First-principles data

Q: What does PBE give for IrCo in R-3m, No. 166?
A: The electronic density of states near the Fermi level (within about 0.4 eV) is 1.266 states/eV per atom and the highest spin moment of any atom is 1.500 μ_B.

Task: estimate the r2SCAN+D3(BJ) result for NbMo3S8 in Pmm2 (-2.4% biaxial strain in the (010) plane).
Answer: electronic density of states near the Fermi level (within about 0.4 eV) 0.237 states/eV per atom, strain energy per atom 19.20 meV/atom and direction-averaged in-plane stress σ_ip (positive for tension) -7.160 GPa

Q: What does MS2 give for CuSe in Cmcm?
A: The electronic density of states near the Fermi level (within about 0.4 eV) is 0.360 states/eV per atom.

Q: What does PBE give for RuNi7Si4 in P-3m1 (remark: doubtful: the average over energy may be far from the value at the Fermi level itself, and can even change the other way)?
A: The electronic density of states near the Fermi level (within about 0.4 eV) is 0.547 states/eV per atom.